Calculated properties

| Crystal | Space group | Case | measured | Functional | Remark | Result |
|---|---|---|---|---|---|---|
| ZnMg₅S₅Se | P2 | - | - | PET-OMAD-S (machine-learned potential) | - | mean atomic volume 22.5 A^3/atom |
| Zn₅Mg₃O₈ | Pm | - | - | DFT-PBE | - | calculated smallest valence-to-conduction band gap at the same k-point 1.553 eV |
| MoNb₂TiN₄ | P3m1 | +1% biaxial strain in the (11-20) plane | - | rSCAN | - | calculated E_gap 0.00 eV |
| Pd₂CeSi₂ | I4/mmm | -2.4% biaxial strain in the (001) plane | - | LAK | doubtful: it includes the strain energy of another functional's geometry | energy relative to the unstrained structure 45.56 meV atom⁻¹ |
| delta-hafnium mononitride | - | - | bulk modulus 306 GPa (rock salt, from single-crystal elastic constants) | DFT-PBE | - | bulk modulus K 272 GPa |
| lead zirconium oxide | Pm3̄m | on the lattice of PbTiO3 | - | PBE+U | - | reciprocal of the direction-averaged inverse hole effective mass 0.386 m_0 |
| SnZnTe₂ | P6̄m2 | - | - | rev-vdW-DF2 | - | mean atomic volume 37.1 A^3/atom |
| MgNaSb | P4/nmm | -1.2% biaxial strain in the (001) plane | - | SevenNet-l3i5 (machine-learned potential) | - | energy relative to the unstrained structure 1.250 meV atom⁻¹; mean in-plane normal stress in the tension-positive convention -0.611 GPa |
| TiRu2Al | P4/mmm | +3% uniaxial strain along [001] | - | SevenNet-0 (machine-learned potential) | - | lowest optical-branch frequency at the BZ center (negative for an imaginary mode) 109.0 cm^-1 |
| RuPtCo4Si6 | I-42m | - | - | PET-OMat-S (machine-learned potential) | without LO-TO splitting | highest optical phonon frequency at Γ 396 cm^-1 |
| CsRb | P4/mmm | -1.2% biaxial strain in the (001) plane | - | DFT-PBE | - | near-Fermi-level density of states (DOS, window half-width ≈ 0.2 eV) 1.017 states/eV per atom; Fermi-surface average of v_F 4.682 10⁵ m/s |
| α-strontium disilicide | - | - | - | PET-OMat-S (machine-learned potential) | without LO-TO splitting | highest optical phonon frequency at Γ 404 cm^-1 |